HSE06 on r2SCAN geometries gives a Ga atom (bonded to 4 O; 3.84 Å from the defect) at an O vacancy holding one H (charge +1; as H on metal; the missing O was bonded to 2 In and 1 Ga; nearest metals In at 2.1 Å, In at 2.2 Å, Ga at 2.9 Å, Zn at 3.8 Å and Zn at 4.1 Å) in amorphous InGaZnO4 of low density (5.53 g/cm³) (remark: such values missed their lab check; a learned potential made the glass) a ⁷¹Ga C_Q of -24.8 MHz.